Computed values

We ran LAK with a full core hole on r2SCAN geometries on an O atom (neighbours Zn at 2.00 Å (which has 4 O), In at 2.15 Å (6 O), In at 2.16 Å (6 O), In at 2.20 Å (6 O)) in a-InGaZnO$_{4}$ (undefected host, quenched structure no. 2, broadening width 1 eV, energies corrected to reproduce the experimental peak in ZnO) (remark: not checked against measurements; a learned potential made the glass) and found that its absolute height of the 1st of 3 peaks in the oxygen K-edge absorption spectrum is 0.93 Mb, its oxygen K-edge photoabsorption cross section at peak 2 of 3 is 0.78 Mb and its peak absorption cross section σ$_{peak}$ at the oxygen K edge (3rd peak out of 3) is 0.77 Mb.